Computed values

crystal  space group  method  remark  result
VOBr2  Ama2  r²SCAN+U  the magnetic order is undecided  largest site-resolved magnetic moment 0.77 μB; saturation magnetic polarisation J_s 0.13 T; energy gain of the FM state over the most stable alternative spin configuration 0.0 meV per magnetic atom
Fe9Co4Si3  #166  r2SCAN  -  largest site-resolved magnetic moment 2.95 μB; saturation magnetic polarisation J_s 1.79 T; magnitude of the spin polarization at the Fermi level 18 %; energy gain of the FM state over the most stable alternative spin configuration 42 meV per magnetic atom